DFT results

Task: estimate the LAK on r²SCAN geometries result for an O atom (bonded to 2 Ga and 1 Zn; 2.85 Å from the defect) at interstitial H (charge -1; as H on metal; nearest metals Zn at 1.7 Å, Zn at 1.7 Å, Zn at 3.2 Å, Ga at 3.3 Å and Ga at 3.3 Å) in amorphous gallium zinc oxide with an atomic Ga:Zn ratio of 1:1 (remark: such values missed their lab check; a learned potential made the glass; usually not the lowest form at this charge).
Answer: oxygen-17 quadrupolar coupling C_Q 5.45 MHz

Task: estimate the HSE06 on r²SCAN geometries result for an O atom (bonded to 1 In and 2 Ga; 3.08 Å from the defect) at an O vacancy (charge 0; the missing O was bonded to 3 Ga; nearest metals Ga at 1.4 Å, Ga at 1.6 Å, Ga at 2.3 Å, In at 3.2 Å and In at 3.7 Å) in amorphous indium gallium oxide with an atomic In:Ga ratio of 1:2 (remark: such values missed their lab check; a learned potential made the glass; includes a lasting rearrangement of the glass).
Answer: oxygen-17 quadrupolar coupling C_Q 4.27 MHz

Q: What does r²SCAN give for an O atom (bonded to 2 Ga and 2 Zn; to 1 In, 2 Ga and 1 Zn without the defect; 3.08 Å from the defect) at interstitial H (charge -1; as H on metal; nearest metals In at 1.8 Å, In at 2.3 Å, Ga at 2.4 Å, Ga at 2.7 Å and Ga at 3.1 Å) in amorphous InGaZnO_x (In/Ga/Zn molar ratio 1/3/2) (remark: such values missed their lab check; a learned potential made the glass; usually not the lowest form at this charge; includes a lasting rearrangement of the glass)?
A: The oxygen-17 quadrupolar coupling C_Q is -3.44 MHz and the quadrupole asymmetry parameter η is 0.57.

Q: What does HSE06 on r²SCAN geometries give for an O atom (bonded to 1 In and 2 Ga; to 3 Ga without the defect; 2.56 Å from the defect) at interstitial H (charge -1; as H on metal; nearest metals Ga at 1.7 Å, Zn at 1.9 Å, Ga at 2.5 Å, Ga at 2.6 Å and Ga at 3.2 Å) in amorphous In-Ga-Zn oxide (In:Ga:Zn = 1:4:1) (remark: such values missed their lab check; a learned potential made the glass; usually not the lowest form at this charge)?
A: The oxygen-17 quadrupolar coupling C_Q is 5.44 MHz.

Q: What does HSE06 on r²SCAN geometries give for an O atom (bonded to 1 In and 2 Ga at 1.86 to 2.17 Å) in amorphous In-Ga-Zn oxide (In:Ga:Zn = 2:3:1) (defect-free, quenched sample 6) (remark: such values missed their lab check; a learned potential made the glass; the sign means little, as η is near 1)?
A: The oxygen-17 quadrupolar coupling C_Q is 5.96 MHz.

Q: What does r²SCAN give for an O atom (bonded to 1 In and 2 Ga; 3.76 Å from the defect) at interstitial H (charge +1; as a hydroxyl; nearest metals Ga at 2.4 Å, Ga at 2.5 Å, Zn at 2.9 Å, In at 3.1 Å and Ga at 3.2 Å) in amorphous InGaZnO_x (In/Ga/Zn molar ratio 1/2/1) (remark: such values missed their lab check; a learned potential made the glass)?
A: The oxygen-17 quadrupolar coupling C_Q is 5.49 MHz and the quadrupole asymmetry parameter η is 0.47.

Q: What does r²SCAN give for an O atom (bonded to 3 In; 3.68 Å from the defect) at interstitial H (charge -1; as a hydroxyl; nearest metals In at 2.5 Å, In at 2.7 Å, In at 2.9 Å, In at 2.9 Å and In at 3.1 Å) in In2O3 in the amorphous state (remark: such values missed their lab check; a learned potential made the glass; the structure isn't a minimum in HSE06; it may ionize in a larger cell; metals trap two of the electrons, and in HSE06 such forms are almost never as stable as charge +1)?
A: The oxygen-17 quadrupolar coupling C_Q is 5.55 MHz and the quadrupole asymmetry parameter η is 0.22.

Q: What does HSE06 on r²SCAN geometries give for an O atom (bonded to 3 In and 1 Zn at 1.90 to 2.35 Å) in amorphous InGaZnO_x (In/Ga/Zn molar ratio 3/1/1) (undefected host, quenched structure no. 7) (remark: such values missed their lab check; a learned potential made the glass; the sign means little, as η is near 1)?
A: The oxygen-17 quadrupolar coupling C_Q is -3.24 MHz.

Task: estimate the HSE06 on r²SCAN geometries result for an O atom (bonded to 3 Ga at 1.83 to 2.22 Å) in amorphous indium gallium oxide with an atomic In:Ga ratio of 2:1 (undefected host, quenched structure no. 6) (remark: such values missed their lab check; a learned potential made the glass).
Answer: oxygen-17 quadrupolar coupling C_Q 5.41 MHz

Task: estimate the HSE06 on r²SCAN geometries result for an O atom (bonded to 1 In and 2 Ga; 2.66 Å from the defect) at an O vacancy with one H 4.1 Å away (charge +1; as H on metal; the missing O was bonded to 3 Ga; the metals nearest to the vacant site are Ga at 2.2 Å, Ga at 2.6 Å, Ga at 2.9 Å, Ga at 3.1 Å and Ga at 3.1 Å) in amorphous indium gallium oxide with an atomic In:Ga ratio of 1:5 (remark: such values missed their lab check; a learned potential made the glass).
Answer: oxygen-17 quadrupolar coupling C_Q -4.03 MHz

Task: estimate the HSE06 on r²SCAN geometries result for an O atom (neighbours Ga at 1.85 Å (which has 5 O), Ga at 1.90 Å (5 O), Ga at 1.94 Å (4 O); 2.62 Å from the defect) at interstitial H (charge -1; as H on metal; nearest metals Ga at 1.7 Å, Ga at 1.8 Å, Ga at 2.6 Å, Ga at 2.9 Å and Ga at 3.2 Å) in Ga2O3 in the amorphous state (remark: such values missed their lab check; a learned potential made the glass; usually not the lowest form at this charge).
Answer: oxygen-17 quadrupolar coupling C_Q 5.09 MHz and quadrupole asymmetry parameter η 0.67

Q: What does LAK on r²SCAN geometries give for an O atom (bonded to 1 Ga and 2 Zn; 3.05 Å from the defect) at interstitial H (charge -1; as a hydroxyl; nearest metals Ga at 2.3 Å, Zn at 2.4 Å, Zn at 2.5 Å, Zn at 2.6 Å and In at 2.6 Å) in non-crystalline InGaZnO4 formed by cooling at 3 kelvin per picosecond (remark: such values missed their lab check; a learned potential made the glass; it may ionize in a larger cell; metals trap two of the electrons, and in HSE06 such forms are almost never as stable as charge +1)?
A: The oxygen-17 quadrupolar coupling C_Q is 4.12 MHz.

Task: estimate the r²SCAN result for an O atom (bonded to 1 In and 2 Ga; 3.49 Å from the defect) at interstitial H (charge +1; as a hydroxyl; nearest metals Ga at 2.3 Å, Ga at 2.4 Å, Ga at 2.7 Å, Ga at 2.8 Å and In at 2.9 Å) in amorphous indium gallium oxide with an atomic In:Ga ratio of 1:1 (remark: such values missed their lab check; a learned potential made the glass).
Answer: oxygen-17 quadrupolar coupling C_Q 6.05 MHz and quadrupole asymmetry parameter η 0.37

Task: estimate the r²SCAN result for an O atom (bonded to 3 In and 1 Zn; 2.74 Å from the defect) at interstitial H (charge -1; as a hydroxyl; nearest metals Zn at 2.6 Å, In at 2.6 Å, In at 2.7 Å, In at 2.8 Å and In at 2.8 Å) in amorphous indium zinc oxide with an atomic In:Zn ratio of 5:1 (remark: such values missed their lab check; a learned potential made the glass; it may ionize in a larger cell; metals trap two of the electrons, and in HSE06 such forms are almost never as stable as charge +1; includes a lasting rearrangement of the glass).
Answer: oxygen-17 quadrupolar coupling C_Q 2.57 MHz and quadrupole asymmetry parameter η 0.73

Q: What does HSE06 on r²SCAN geometries give for an O atom (bonded to 1 In, 1 Ga and 2 Zn at 1.87 to 2.19 Å) in amorphous In-Ga-Zn oxide (In:Ga:Zn = 2:1:2) (defect-free, quenched sample 7) (remark: such values missed their lab check; a learned potential made the glass)?
A: The oxygen-17 quadrupolar coupling C_Q is 2.25 MHz.

Task: estimate the HSE06 on r²SCAN geometries result for an O atom (bonded to 1 In and 3 Zn; 2.49 Å from the defect) at interstitial H (charge +1; as a hydroxyl; nearest metals Zn at 2.4 Å, In at 2.5 Å, Zn at 2.5 Å, Ga at 2.6 Å and Zn at 2.7 Å) in amorphous InGaZnO_x (In/Ga/Zn molar ratio 3/2/1) (remark: such values missed their lab check; a learned potential made the glass; the sign means little, as η is near 1).
Answer: oxygen-17 quadrupolar coupling C_Q -2.30 MHz

Task: estimate the r²SCAN result for an O atom (bonded to 4 Zn; 3.11 Å from the defect) at an O vacancy (charge 0; the missing O was bonded to 1 In, 1 Ga and 2 Zn; nearest metals Zn at 1.6 Å, Zn at 1.7 Å, In at 2.2 Å, Ga at 2.4 Å and Zn at 2.8 Å) in amorphous InGaZnO_x (In/Ga/Zn molar ratio 1/3/6) (remark: such values missed their lab check; a learned potential made the glass).
Answer: oxygen-17 quadrupolar coupling C_Q 2.92 MHz and quadrupole asymmetry parameter η 0.21

Task: estimate the r²SCAN result for an O atom (neighbours Zn at 1.97 Å (which has 4 O), In at 2.09 Å (6 O), In at 2.22 Å (4 O), In at 2.33 Å (6 O); 3.73 Å from the defect) at an O vacancy holding one H (charge -1; as H on metal; the missing O was bonded to 3 In and 1 Ga; nearest metals In at 2.0 Å, Ga at 2.1 Å, In at 2.2 Å, In at 2.2 Å and Zn at 3.3 Å) in amorphous InGaZnO_x (In/Ga/Zn molar ratio 3/1/2) (remark: such values missed their lab check; a learned potential made the glass; it may ionize in a larger cell; metals trap two of the electrons, and in HSE06 such forms are almost never as stable as charge +1).
Answer: oxygen-17 quadrupolar coupling C_Q 2.77 MHz and quadrupole asymmetry parameter η 0.56

Q: What does HSE06 on r²SCAN geometries give for an O atom (bonded to 4 Zn; 3.62 Å from the defect) at interstitial H (charge -1; as a hydroxyl; nearest metals Zn at 2.4 Å, Zn at 2.4 Å, Zn at 2.7 Å, Zn at 2.7 Å and Zn at 3.0 Å) in amorphous In-Zn oxide (In:Zn = 1:5) (remark: such values missed their lab check; a learned potential made the glass; it may ionize in a larger cell; metals trap two of the electrons, and in HSE06 such forms are almost never as stable as charge +1; includes a lasting rearrangement of the glass)?
A: The oxygen-17 quadrupolar coupling C_Q is -1.62 MHz.

Task: estimate the r²SCAN result for an O atom (bonded to 4 Zn; 3.28 Å from the defect) at an O vacancy holding one H (charge -1; as H on metal; the missing O was bonded to 1 Ga and 2 Zn; nearest metals Zn at 1.5 Å, Ga at 1.6 Å, Zn at 1.9 Å, Ga at 3.2 Å and Zn at 3.2 Å) in amorphous gallium zinc oxide with an atomic Ga:Zn ratio of 1:2 (remark: such values missed their lab check; a learned potential made the glass; metals trap two of the electrons, and in HSE06 such forms are almost never as stable as charge +1).
Answer: oxygen-17 quadrupolar coupling C_Q 0.99 MHz and quadrupole asymmetry parameter η 0.06

Task: estimate the HSE06 on r²SCAN geometries result for an O atom (bonded to 3 Ga at 1.86 to 2.06 Å) in amorphous gallium zinc oxide with an atomic Ga:Zn ratio of 5:1 (undefected host, quenched structure no. 4) (remark: such values missed their lab check; a learned potential made the glass).
Answer: oxygen-17 quadrupolar coupling C_Q 5.24 MHz

Q: What does HSE06 on r²SCAN geometries give for an O atom (neighbours Zn at 2.03 Å (which has 4 O), In at 2.09 Å (4 O), In at 2.11 Å (5 O); 2.53 Å from the defect) at an O vacancy holding one H (charge +1; as H on metal; the missing O was bonded to 2 In and 1 Zn; nearest metals Zn at 1.8 Å, In at 2.0 Å, In at 2.3 Å, In at 3.2 Å and Zn at 3.5 Å) in amorphous indium zinc oxide with an atomic In:Zn ratio of 1:2 (remark: such values missed their lab check; a learned potential made the glass; the sign means little, as η is near 1)?
A: The oxygen-17 quadrupolar coupling C_Q is -5.77 MHz and the quadrupole asymmetry parameter η is 0.89.

Q: What does r²SCAN give for an O atom (bonded to 3 Ga; 2.85 Å from the defect) at interstitial H (charge -1; as H on metal; nearest metals Zn at 1.6 Å, Ga at 1.9 Å, Ga at 2.9 Å, Ga at 2.9 Å and Ga at 3.0 Å) in amorphous gallium zinc oxide with an atomic Ga:Zn ratio of 2:1 (remark: such values missed their lab check; a learned potential made the glass; usually not the lowest form at this charge)?
A: The oxygen-17 quadrupolar coupling C_Q is 5.23 MHz and the quadrupole asymmetry parameter η is 0.41.

Task: estimate the r²SCAN result for an O atom (bonded to 1 In, 2 Ga and 1 Zn at 1.90 to 2.32 Å) in amorphous InGaZnO_x (In/Ga/Zn molar ratio 2/1/3) (undefected host, quenched structure no. 7) (remark: such values missed their lab check; a learned potential made the glass).
Answer: oxygen-17 quadrupolar coupling C_Q -1.56 MHz and quadrupole asymmetry parameter η 0.88

Task: estimate the LAK on r²SCAN geometries result for an O atom (bonded to 3 In and 1 Zn; to 2 In and 1 Zn without the defect; 2.90 Å from the defect) at interstitial H (charge -1; as H on metal; nearest metals In at 1.8 Å, In at 2.7 Å, Zn at 2.8 Å, Zn at 2.9 Å and Zn at 3.5 Å) in amorphous In-Ga-Zn oxide (In:Ga:Zn = 2:1:1) (remark: such values missed their lab check; a learned potential made the glass; usually not the lowest form at this charge).
Answer: oxygen-17 quadrupolar coupling C_Q 3.64 MHz

Task: estimate the HSE06 on r²SCAN geometries result for an O atom (bonded to 2 In and 2 Zn; 2.52 Å from the defect) at interstitial H (charge -1; as H on metal; nearest metals In at 1.8 Å, In at 2.1 Å, In at 2.4 Å, Zn at 3.0 Å and Zn at 3.1 Å) in amorphous indium zinc oxide with an atomic In:Zn ratio of 2:1 (remark: such values missed their lab check; a learned potential made the glass; usually not the lowest form at this charge).
Answer: oxygen-17 quadrupolar coupling C_Q 3.80 MHz

Q: What does HSE06 on r²SCAN geometries give for an O atom (bonded to 4 Zn; 3.17 Å from the defect) at an O vacancy (charge +2; the missing O was bonded to 1 Ga and 2 Zn; nearest metals Zn at 2.2 Å, Zn at 2.3 Å, Ga at 2.7 Å, Ga at 3.1 Å and Zn at 3.3 Å) in amorphous Ga-Zn oxide (Ga:Zn = 1:5) (remark: such values missed their lab check; a learned potential made the glass; includes a lasting rearrangement of the glass)?
A: The oxygen-17 quadrupolar coupling C_Q is -2.12 MHz.

Task: estimate the r²SCAN result for an O atom (bonded to 4 In; 3.27 Å from the defect) at interstitial H (charge -1; as H on metal; nearest metals Zn at 1.7 Å, Zn at 1.9 Å, In at 2.3 Å, Ga at 2.4 Å and Zn at 3.1 Å) in amorphous InGaZnO_x (In/Ga/Zn molar ratio 5/1/3) (remark: such values missed their lab check; a learned potential made the glass; usually not the lowest form at this charge).
Answer: oxygen-17 quadrupolar coupling C_Q 2.40 MHz and quadrupole asymmetry parameter η 0.33

Q: What does LAK on r²SCAN geometries give for an O atom (bonded to 3 In and 1 Zn; 2.82 Å from the defect) at an O vacancy holding two H (charge 0; as two H on metals; the missing O was bonded to 4 Zn; nearest metals Zn at 1.9 Å, Zn at 1.9 Å, Zn at 1.9 Å, Zn at 2.2 Å and Ga at 3.5 Å) in amorphous In-Ga-Zn oxide (In:Ga:Zn = 5:1:6) (remark: such values missed their lab check; a learned potential made the glass)?
A: The oxygen-17 quadrupolar coupling C_Q is -1.63 MHz.